Calculated properties

GGA-PBEsol predicts that beta-Fe2PO5 (+0.5% uniaxial strain along [110]) has a magnetization M of 0.0 μ_B/atom.
DFT-LDA gives Ru4GeSi3 [#146] a cell volume per atom of 13 Å³ per atom.
r²SCAN predicts that a sheet of WTe2 (+3% biaxial strain in its plane) has an E_vac − E_VBM of 5.0 eV.
r²SCAN predicts that TaMoN2 [#194] (-1.5% biaxial strain in the (10-10) plane) has a unit-cell parameter c of 11.31 Å, a density ρ of 12.38 g cm⁻³, a nearest-neighbor distance averaged over all atoms of 2.176 Å, a minimum first-shell distance around Mo of 2.198 Å, a longest Mo bond length in the first coordination shell of 2.207 Å and a strain perpendicular to the (10-10) plane of 0.915 %.
In experiments on unstrained RbI (NaCl type, Fm-3m), the static permittivity is 5. GGA-PBE predicts that CsCl-type rubidium iodide [#221] (on the lattice of KI) has a static ε_r of 7.
HSE predicts that In2GaAlN4 [#4] has a calculated lowest direct bandgap of 1.914 eV.
GGA-PBE predicts that CsY2CAs [P4mm] (+1% biaxial strain in the (001) plane) has a cell volume per atom of 36 Å³ per atom.
GGA-PBE predicts that MgZn4O5 [#8] (-1% biaxial strain in the (100) plane) has a cell volume per atom of 12 Å³ per atom.
GGA-PBEsol predicts that SnGe3O8 [#3] (+2% uniaxial strain along [001]) has a static ε_r of 15.
MACE-MPA-0 (machine-learned potential) gives Ir2Ni2GeSi [#187] a Hill shear modulus of 65.64 GPa, an E_Hill of 181.8 GPa, a C11 of 359.4 GPa, a C12 of 270.6 GPa, a C13 of 174.0 GPa and a C33 of 413.1 GPa.
r²SCAN gives β-disodium disulfide (+3% biaxial strain in the (0001) plane, other dimensions held) a calculated band gap E_g of 1.7 eV.
GGA-PBE predicts that a free-standing 2D crystal of InGaS3 (on the lattice of InGaSe3) (remark: doubtful) has an E_vac − E_VBM of 7.1 eV.
rSCAN gives InGaSb2 [#156] (-1% biaxial strain in the (0001) plane) a cell volume per atom of 32 Å³ per atom.
r²SCAN predicts that B2 PdAl [Pm-3m] has a C44 of 92.38 GPa, a ν_VRH of 0.345, a speed of sound (longitudinal, polycrystalline) of 5.697 km s⁻¹, a polycrystalline transverse sound velocity of 2.773 km s⁻¹ and a Debye characteristic temperature from elastic data of 383.0 K.
GGA-PBE gives Sr2MnO4 [#139] (+3.38% shear strain between [100] and [001]) a magnetization M of 0.0 μ_B/atom.
PBE+U gives Dy3EuZn5Si6 [Cmc21] a cell volume per atom of 20 Å³ per atom.
revTPSS gives SnGe2Si5 [#156] (-0.8% biaxial strain in the (0001) plane) a N(E) within ~0.2 eV of E_F of 0.139 states/eV per atom, an E_strain of 3.797 meV atom⁻¹ and an average in-plane stress (tensile positive) of -1.460 GPa.
GGA-PBE gives NiSb3 [Im-3] a N(E) within ~0.4 eV of E_F of 0.525 states/eV per atom.
MACE-MPA-0 (machine-learned potential) predicts that yttrium monoaluminate [#167] (+0.5% biaxial strain in the (0001) plane) has an E_strain of 0.763 meV atom⁻¹ and an average in-plane stress (tensile positive) of 2.341 GPa.
GW (G0W0@PBE) gives Sc2AlN3 [#139] a calculated band gap E_g of 1.3 eV.
PBE+D3(BJ) predicts that ZrPCl [#156] has a C33 of 39.06 GPa, a C44 of 9.87 GPa and a ν_VRH of 0.228.
GGA-PBEsol predicts that Sc2GaAl2Sb5 [Cm] (Cm order with 50% unlike pairs) has a density ρ of 4.382 g cm⁻³, a nearest-neighbor distance averaged over all atoms of 2.694 Å, an a of 7.579 Å, a unit cell dimension b of 23.00 Å, a unit-cell parameter c of 7.580 Å and a conventional unit-cell parameter β of 109.4 deg.
GGA-PBE predicts that GeSiN2O [#9] has a density ρ of 3.651 g cm⁻³, a nearest-neighbor distance averaged over all atoms of 1.707 Å, an a of 9.211 Å, a unit cell dimension b of 5.683 Å, a unit-cell parameter c of 5.030 Å and a conventional unit-cell parameter β of 90.69 deg.
DFT-LDA predicts that Mg3Zn5O8 [#44] (+0.75% biaxial strain in the (010) plane) has a hole effective mass (harmonic mean over directions) of 0.827 m0.